DFT results

Li2Sb2O3Te3 (R3, No. 146), [0001] axis strained uniaxially by -1% / PET-OMat-S (machine-learned potential) / energy relative to the unstrained cell: 0.418 meV/atom / uniaxial stress, positive in tension: -0.623 GPa
TaNbV2O10 (Pm), -1% uniaxial strain along [010] / MACE-MPA-0 (machine-learned potential) / energy relative to the unstrained cell: 0.757 meV/atom / uniaxial stress, positive in tension: -1.780 GPa
trigonal tellurium, biaxially strained by +1.6% in the (0001) plane / PBEsol+D3(BJ) / energy relative to the unstrained cell: 1.998 meV/atom / mean in-plane stress, positive in tension: 0.784 GPa
Hg4Zn2Se3Te3 (Pm, No. 6), +3% equibiaxial strain in (100), other strain components zero / Stillinger-Weber (force field) / energy relative to the unstrained cell: 18.28 meV/atom / mean in-plane stress, positive in tension: 3.237 GPa
hawleyite (cadmium monosulfide), biaxially strained by +1.5% in the (111) plane / Stillinger-Weber (force field) / energy relative to the unstrained cell: 4.705 meV/atom / mean in-plane stress, positive in tension: 1.982 GPa
W2MoSi6 (tungsten molybdenum silicide) (C222, No. 21), biaxially strained by -3% in the (010) plane / GGA-PBEsol / energy relative to the unstrained cell: 42.28 meV/atom / mean in-plane stress, positive in tension: -17.58 GPa
monoclinic CoGe (C2/m), +4.5% shear strain between [010] and [100] / MACE-MPA-0 (machine-learned potential) / energy relative to the unstrained cell: 7.677 meV/atom / shear stress: 4.107 GPa
β-trisilicon tetranitride, +3.6% equibiaxial strain in (0001), other strain components zero / GGA-PBEsol / energy relative to the unstrained cell: 47.14 meV/atom / mean in-plane stress, positive in tension: 18.88 GPa
Cu2GaAlO4 (P-3m1), +0.5% uniaxial strain along [11-20] / GGA-PBEsol / energy relative to the unstrained cell: 0.157 meV/atom / uniaxial stress, positive in tension: 1.159 GPa
indium mononitride, biaxially strained by +3% in the (10-10) plane / SevenNet-l3i5+D3(BJ) (machine-learned potential) / energy relative to the unstrained cell: 17.83 meV/atom / mean in-plane stress, positive in tension: 5.935 GPa
Bi6TeSe5 (P3m1, No. 156), biaxially strained by +1% in the (0001) plane / PBE+D3(BJ) / energy relative to the unstrained cell: 1.353 meV/atom / mean in-plane stress, positive in tension: 0.735 GPa
1T-hafnium(IV) sulfide, biaxially strained by +0.5% in the (0001) plane / PBE+D3(BJ) / energy relative to the unstrained cell: 0.326 meV/atom / mean in-plane stress, positive in tension: 0.833 GPa
hexagonal dinickel phosphide, [0001] axis strained uniaxially by -2.4% / MACE-MPA-0 (machine-learned potential) / energy relative to the unstrained cell: 2.218 meV/atom / uniaxial stress, positive in tension: -2.562 GPa
HfZrTi2O8 (hafnium zirconium titanium oxide) (I-4, No. 82), biaxially strained by +1.2% in the (001) plane / GGA-PBE / energy relative to the unstrained cell: 4.011 meV/atom / mean in-plane stress, positive in tension: 5.138 GPa
Sc3In2Al3N8 (C2/m), +2.25% shear strain between [100] and [010] / GGA-PBEsol / energy relative to the unstrained cell: 2.834 meV/atom / shear stress: 3.818 GPa
Cs2SeBr6 (Fm-3m), +0.5% biaxial strain in the (001) plane / GGA-PBE / energy relative to the unstrained cell: 0.118 meV/atom / mean in-plane stress, positive in tension: 0.105 GPa